Calculated properties

[PBEsol] MgCd5S4TeSe (Cm, no. 8): transverse acoustic velocity vT in polycrystalline form = 1.804 km/s, ΘD (elastic) = 203.4 K
[PBEsol] ZrTa3Si2 (Fmm2): transverse acoustic velocity vT in polycrystalline form = 3.297 km/s, ΘD (elastic) = 428.0 K